Simulation summary

* Ti(HPO3)2 in P-3: hybrid DFT (HSE06) theoretical smallest valence-to-conduction band separation at the same k-point 4.87 eV, theoretical Eg^SOC 4.79 eV